First-principles data

rev-vdW-DF2 predicts that solid-phase Fe₂(CO)₆(S₂) (crystal of discrete molecules packed in P1̄, 2 f.u. in the primitive cell) has a shortest intermolecular Fe-O contact of 3.88 Å.